Simulation summary

compound	space group	method	remark	energy release (−ΔE) for reaction with water ice [eV per molecule]
xenotime YPO4	I41/amd	DFT-r2SCAN	-	0.00
LiNbO3-type magnesium titanium trioxide	R3c, #161	DFT-r2SCAN	the crystal is unstable	0.22
ZrO2 (zirconium(IV) oxide)	P21/m, #11	DFT-r2SCAN	-	0.00
YAl3O6	C2/m, #12	DFT-r2SCAN	the crystal is unstable	1.66
ZrGeO4 (zirconium orthogermanate)	Cmmm, #65	DFT-r2SCAN	the crystal is unstable	0.27